First-principles data

r²SCAN+rVV10 predicts that the reaction O-H* + O-AlMe2* → (O)2AlMe* + CH4 (later ligand exchange; following O-H* + AlMe3 → O-AlMe2* + CH4; the grafted Al is bonded to one O and one OH of the surface) on amorphous InGaZnO4 with 6.9 OH per nm² (1.16 nm² cell) (remark: not checked against measurements; one patch of a glass that a learned potential made) has a reaction energy to the separated products of -0.57 eV, a ΔE<sub>r</sub> to the adsorbed product state, prior to desorption of -0.72 eV and a desorption energy of the volatile product of 0.15 eV.